We ran r2SCAN+rVV10 on orthorhombic Cs2Hg3S4 (Ibam) and found that its band gap pressure coefficient is 54.1 meV/GPa, its calculated ∂Eg/∂(ln V) is -1.51 eV, its calculated rate of change of the minimum vertical gap with the natural logarithm of volume is -1.40 eV and its bulk modulus B is 27.9 GPa.
When RbBe2(BO3)F2 (R-3c) is calculated with r²SCAN, the band gap pressure coefficient is 180 meV/GPa, the calculated ∂Eg/∂(ln V) is -6.11 eV, the calculated rate of change of the minimum vertical gap with the natural logarithm of volume is -6.11 eV and the bulk modulus B is 33.9 GPa.
When monoclinic Sr2Rh3O8 (C2/m) is calculated with r²SCAN, the band gap pressure coefficient is -5.2 meV/GPa, the calculated ∂Eg/∂(ln V) is 0.64 eV, the calculated rate of change of the minimum vertical gap with the natural logarithm of volume is 0.29 eV, the logarithmic volume derivative of the magnetic moment is 0.55 and the bulk modulus B is 123 GPa.
We ran r2SCAN+rVV10 on alpha-arsenic selenide and found that its band gap pressure coefficient is -171 meV/GPa, its calculated ∂Eg/∂(ln V) is 2.80 eV, its calculated rate of change of the minimum vertical gap with the natural logarithm of volume is 2.81 eV and its bulk modulus B is 16.3 GPa. When As2Se3 (amorphous) is measured, the bulk modulus is 14 GPa (adiabatic). When As2Se3 (phase not stated) is measured, the pressure slope of the gap is -140 meV/GPa (single crystal, 298 K, optical gap, hydrostatic).